{"formula": "ZnInGaO4", "sg": "R3m, rhombohedral", "case": "Si_Zn center, ordered host, 1×10²⁰ defects per cm³ in charge state +2, excluding free-carrier scattering", "xc": "HSE06 (partly with r2SCAN force constants) + T-matrix and Boltzmann transport", "remark": "the same calculation in r2SCAN missed its lab check on dopants that give free carriers; the defect's scattering is probably a little low; the real, disordered material conducts heat much less well", "average inverse phonon lifetime due to defects at 0.5 THz [ns⁻¹]": 0.18, "average inverse phonon lifetime due to defects at 1 THz [ns⁻¹]": 4.1, "average inverse phonon lifetime due to defects at 1.5 THz [ns⁻¹]": 41, "average inverse phonon lifetime due to defects at 2 THz [ns⁻¹]": 180, "average inverse phonon lifetime due to defects at 3 THz [ns⁻¹]": 70, "average inverse phonon lifetime due to defects at 4 THz [ns⁻¹]": 91}
{"formula": "surface dissociation step NHNH(ad) → 2 NH(ad) on TiN(100), N/Ti termination", "xc": "rev-vdW-DF2", "remark": "this method missed its lab check", "E_a from the adsorbed reactant [eV]": 1.61, "energy of the activated complex relative to the reactant in the gas phase [eV]": -0.43}
{"formula": "N2O adsorbate on hexagonal La2O3(0001) bearing 10.0 OH per nm² from hydroxylation", "case": "molecular adsorption, coverage 0.83 nm⁻²", "xc": "RPBE-D3//r2SCAN+rVV10", "remark": "not checked against measurements; one of several forms of this termination; the surface is metastable, as it has a lower form", "energy of adsorption, negative when adsorption is favorable [eV]": -0.24}
{"formula": "hydroxyl-covered monoclinic HfO2(-111) with OH densities of 2.3 nm⁻² (terminal) and 2.3 nm⁻² (bridging)", "case": "Hf atom (in Br2Hf; bonded to 2 Br, and to 3 O of the surface) of the adsorbed product of the step O-H* + O-HfBr3* → (O)2HfBr2* + HBr (earlier: HfBr4 binds at O-H and loses Br as HBr), adsorbate coverage of 0.76 per nm²", "xc": "r2SCAN on r2SCAN+rVV10 geometries", "remark": "the product may have lower forms", "net Bader charge of the hafnium atom in the ground state [e]": 2.41, "Bader charge of Hf with the core hole (hole charge included) [e]": 2.46, "gain in QTAIM electron population of the adsorbate due to the core hole (exaggerates the charge transfer)": 0.55}
{"formula": "Na single atom on defective free-standing 1H-MoS2 monolayer with one missing Mo atom", "xc": "rev-vdW-DF2 on r2SCAN+rVV10 geometries", "remark": "not checked against measurements; leaving the opening costs more", "ΔE‡ for passage through the sheet, relative to the landing site [eV]": 1.02}
{"formula": "amorphous Ga-Zn oxide (Ga:Zn = 1:5)", "case": "O atom (bonded to 4 Zn; 3.00 Å from the defect) at an O vacancy (charge 0; the missing O was bonded to 4 Zn; nearest metals Zn at 1.5 Å, Zn at 1.7 Å, Zn at 2.0 Å, Zn at 2.1 Å and Zn at 2.8 Å)", "xc": "HSE06 on r2SCAN geometries", "remark": "such values missed their lab check; a learned potential made the glass", "¹⁷O quadrupolar coupling constant C_Q [MHz]": 2.44}
{"formula": "a-Al2SiO5", "case": "one H2 molecule", "xc": "r2SCAN+rVV10", "remark": "not checked against measurements; a learned potential made the glass; in some cells counted from a lower form of the glass", "E(host + gas) − E(host) − E(free gas) at the most stable site (median of 5 cells) [eV]": -0.07, "ΔE_sol with ZPE (most stable site, relative to the free gas, < 0 if bound, median of 5 cells) [eV]": 0.03}
{"formula": "reaction Ti(N(CH3)2)2Cl2* + SiH3* → Ti(N(CH3)2)2Cl* + SiH3Cl* on Si-terminated C54-TiSi2(111)", "xc": "r2SCAN+rVV10//rev-vdW-DF2", "remark": "this method puts whole depositions too far uphill; a pose with a barely broken bond is lower", "ΔE_r (each adsorbed species calculated separately) [eV]": 0.96}
{"formula": "gaseous GeF(NH2)", "case": "name: amidofluorogermanium", "xc": "ωB97X-D3(BJ)", "net atomic charge of germanium in the Hirshfeld scheme [e]": 0.36, "net atomic charge of fluorine in the Hirshfeld scheme [e]": -0.28, "amido ligand charge (Hirshfeld) [e]": -0.09}
{"formula": "elementary step CHCHCHC(ads) → CHCHCH(ads) + C(ads) on tetragonal WSi2(112) with Si termination", "xc": "optB88-vdW//rev-vdW-DF2", "remark": "not checked against measurements; the surface itself rearranges", "ΔE_r (each adsorbed species calculated separately) [eV]": 0.87}
{"formula": "oxygen interstitial defect in amorphous In-Ga-Zn oxide of metal composition In:Ga:Zn = 5:1:6", "case": "at a site where it rests at charge 0 as a peroxide ion, with O bonded to In at 2.24 Å, In at 2.31 Å, Zn at 2.42 Å, and O bonded to In at 2.20 Å, In at 2.31 Å, In at 2.35 Å", "xc": "HSE06", "remark": "a learned potential made the glass; not checked against measurements, and a related check on crystals missed; the RPA puts such levels lower in energy; one site in one model", "E_CBM - E(0/−2) [eV]": 0.60}
{"formula": "gas-phase dissociation AlH2Me⁺ → AlHMe + H⁺", "xc": "ωB97M-V//ωB97X-D3(BJ)", "remark": "not checked against measurements", "0 K dissociation energy [eV]": 7.58}